Within r²SCAN, the (201) surface of Ti2Be2Ga in P4/mbm is found to have a surface energy of 2.29 J/m². The (102) face of ZnGa₂GeN₄ in No. 121 was studied in r2SCAN+rVV10, where its ionization potential equals 5.61 eV. Zr₃Nb₆C₈ in No. 162 was studied in r²SCAN, where its bulk modulus equals 241 GPa. Sr₇NiRu₈F₄₈ in No. 1 was studied in r²SCAN, where its energy of formation equals -2.76 eV per atom. K₂ZnTiO₄ in No. 29 was studied in r²SCAN, where its volume equals 15.8 Å³ per atom. Within r2SCAN+rVV10, rhombohedral Ca₃SiO₅ is found to have a computed band gap of 3.73 eV. Ba₂ZnS₃ in No. 62 was studied in r2SCAN+rVV10, where its elongation of the equilibrium shape equals 1.34, its flatness of the equilibrium shape equals 1.02, its share of the equilibrium shape on its main form of face equals 45 %, its mean surface energy of the equilibrium shape equals 0.62 J/m², its formation energy of a 5 nm particle equals -1.846 eV per atom and its sphericity of the equilibrium shape equals 0.90. Within r²SCAN, ZnBe₂Te₃ in No. 9 is found to have a density of 5.27 g/cm³, an energy above competing phases of 10 meV/atom and a cohesive energy of 3.14 eV/atom. KHTeOF4 in P21 was studied in r2SCAN+rVV10, where its density equals 3.64 g/cm³, its energy above competing phases equals 0 meV/atom and its cohesive energy equals 3.74 eV/atom. A neutral O vacancy in tetragonal La2CoO4 in I4/mmm was studied in r²SCAN, where its change of the net moment by a vacancy equals 0.00 μB. The (0001) surface of LiBiS2 in R-3m was studied in r2SCAN+rVV10, where its surface energy equals 0.46 J/m². Within r²SCAN, In2TeS5 in P1 is found to have a shear modulus of 9 GPa and a Young's modulus of 23 GPa. Within RPBE, the (10-14) surface of InP3 in R-3m is found to have a work function of 4.78 eV. Ga₁₆Sn₇OsO₃₂ in No. 8 was studied in r²SCAN, where its energy of formation equals -1.72 eV per atom. Ca₁₆N₈BrF₇ in No. 2 was studied in HSE06, where its volume equals 16.3 Å³ per atom. cubic spinel CdCr₂O₄ was studied in r²SCAN, where its bulk modulus equals 186 GPa.